{"formula": "orthorhombic WS₃", "sg": "Imma", "xc": "GGA-PBEsol", "density [g/cm³]": 6.180, "mean distance to the nearest neighbour [Å]": 2.295, "lattice constant a [Å]": 6.711, "lattice constant b [Å]": 8.148, "lattice constant c [Å]": 5.504, "mean distance from the S site to its 2 nearest neighbours [Å]": 2.314}